{"compound": "Sr2Zn3InSn4", "space_group": "P-4m2", "method": "r²SCAN", "unscreened free-electron (Drude) plasma energy [eV]": 4.62, "minimum principal-axis bare plasma energy ħω_p,min [eV]": 1.08, "lowest plasmon frequency [eV]": 11.96, "solar-weighted absorptance of an optically thick sample [%]": 40, "T_vis of a 10 nm film [%]": 16, "hyperbolic spectral bandwidth Δ(ħω) [eV]": 0.71}
{"compound": "AgCuYLa", "space_group": "P4mm, tetragonal", "method": "r²SCAN", "unscreened free-electron (Drude) plasma energy [eV]": 4.55, "minimum principal-axis bare plasma energy ħω_p,min [eV]": 3.85, "lowest plasmon frequency [eV]": 11.52, "localized surface plasmon resonance quality factor −ε1/ε2 at 633 nm": 0.36, "solar-weighted absorptance of an optically thick sample [%]": 40, "T_vis of a 10 nm film [%]": 40}